Calculated properties

Within DD-PBE0 on HSE06 geometries, Wᵢ in GaN (charge +3, spin 1/2, about Cs symmetry, nucleus: N with 4 Ga at 1.94 to 2.08 Å and 1 W at 2.48 Å, 2.48 Å from the atom with the most spin) is found to have an isotropic ¹⁴N hyperfine coupling a of -6.23 MHz, an axial ¹⁴N hyperfine coupling b (A∥ = a + 2b) of -1.34 MHz, a quadrupole coupling eQVzz/h of ¹⁴N of 0.18 MHz and a net spin on the atom (in its Voronoi cell) of 0.006 electrons.
Within PBEsol on HSE06 geometries, Mn_Si in beta-Si₃N₄ (P6₃/m) (charge -1, spin 2, about Cs symmetry, nucleus: N with 2 Si at 1.67 Å and 1 Mn at 1.93 Å, 1.93 Å from the atom with the most spin, mean of 2 alike) is found to have an isotropic ¹⁴N hyperfine coupling a of 1.87 MHz, an axial ¹⁴N hyperfine coupling b (A∥ = a + 2b) of 0.78 MHz, a quadrupole coupling eQVzz/h of ¹⁴N of 0.83 MHz and a net spin on the atom (in its Voronoi cell) of 0.107 electrons.
Within PBEsol on HSE06 geometries, a C_N-V_O pair in sinoite (Si₂N₂O) (charge +2, spin 1/2, about C1 symmetry, nucleus: N with 3 Si at 1.71 to 1.74 Å, 2.84 Å from the atom with the most spin) is found to have an isotropic ¹⁴N hyperfine coupling a of 6.06 MHz, an axial ¹⁴N hyperfine coupling b (A∥ = a + 2b) of 2.07 MHz, a quadrupole coupling eQVzz/h of ¹⁴N of -1.93 MHz and a net spin on the atom (in its Voronoi cell) of 0.040 electrons.
Within PBEsol on HSE06 geometries, Al_N in AlN (charge 0, spin 1, about C3v symmetry, nucleus: N with 4 Al at 1.85 to 1.90 Å, 3.1 Å from the atom with the most spin, mean of 3 alike) is found to have an isotropic ¹⁴N hyperfine coupling a of 1.14 MHz, an axial ¹⁴N hyperfine coupling b (A∥ = a + 2b) of 0.43 MHz, a quadrupole coupling eQVzz/h of ¹⁴N of -0.80 MHz and a net spin on the atom (in its Voronoi cell) of 0.018 electrons.